DFT results

crystal; symmetry; theory; remark; heat of formation [eV per atom]
HfZr₂N₃; #164; PW91; doubtful: it includes the strain energy of another functional's geometry; -1.8
PdAs; #36; PET-OMat-S (machine-learned potential); -; -0.3